{"formula": "Al₂BaGa₂O₇", "sg": "P6₃/m, no. 176", "case": "at 4.5 GPa", "xc": "DFT-HSE06", "average volume per atom [A^3/atom]": 11.9}
{"formula": "Bi₂TeZn", "sg": "R3m, no. 160", "xc": "BEEF-vdW", "average volume per atom [A^3/atom]": 36.7}
{"formula": "Ag₂BiIn₄SbTe₄", "sg": "C222, no. 21", "xc": "DFT-r2SCAN", "lattice constant a [Å]": 6.535, "b-axis length [Å]": 19.70, "lattice parameter c [Å]": 6.536, "density ρ [g/cc]": 5.985, "mean nearest-neighbor separation [Å]": 2.816}
{"formula": "Ba₂CuPt", "sg": "P2₁/m, no. 11", "xc": "PET-OMAD-S (machine-learned potential)", "formation energy from the elements [eV/atom]": -0.36}
{"formula": "F₆RbRu", "sg": "R-3m, no. 166", "xc": "MS-B86bl", "largest on-site spin moment [μ_B]": 2.150}
{"formula": "alpha-CF₄", "sg": "C2/c, no. 15", "case": "+1.5% biaxial strain in (001), no Poisson relaxation", "xc": "r²SCAN+D3(BJ)", "theoretical bandgap [eV]": 10.41}
{"formula": "Sr6In2O", "sg": "Fm-3m", "case": "+1% uniaxial strain along [111]", "xc": "DFT-HSE06", "average volume per atom [A^3/atom]": 34.5}
{"formula": "In5N2Sb3", "sg": "Imm2", "case": "-0.8% uniaxial strain along [010]", "xc": "DFT-PBEsol", "DOS within ~0.2 eV of EF [states/eV per atom]": 0.246, "total energy per atom referenced to zero strain [meV atom⁻¹]": 0.559, "stress along the uniaxial loading direction (positive for tension) [GPa]": -0.816}